Compound	Space group	Case	Method	Remark	Result
(11-20)-oriented Ag4CuIn surface	P3m1	t_film = 8.8 Å	HSE12	-	calculated band gap 0.00 eV
MgNbRuAl	F-43m	neutral ruthenium-on-aluminum antisite (RuAl), supercell size: 32 atoms, reference: pure elements	HSE06 hybrid DFT	doubtful: it includes the strain energy of another functional's geometry	formation energy 3.14 eV
YRh2Sn	P4/mmm	-	r2SCAN meta-GGA	-	density of states within about 0.4 eV of the Fermi level 0.576 states/eV per atom
Rh3Bi2S2	R-3m	neutral bismuth-site vacancy (VBi) (6-fold site), supercell size: 28 atoms	r²SCAN-L	-	density of states within about 0.4 eV of the Fermi level 0.576 states/eV per atom
Sr2NiCu	P63/mmc	(10-10) surface, 10.8 Å film	DFT (PBEsol)	-	work function 2.99 eV
TiAl12	Im-3	-	PET-OMat-S (machine-learned potential)	-	bulk modulus 76 GPa
WSnS4	-	substitutional chromium impurity at the tin site (CrSn) in a sheet, 1-in-6 replacement	r2SCAN meta-GGA	-	substitution energy -1.70 eV
Ag5Sn2	P-1	-	DFT (PBEsol)	-	density of states within about 0.4 eV of the Fermi level 0.305 states/eV per atom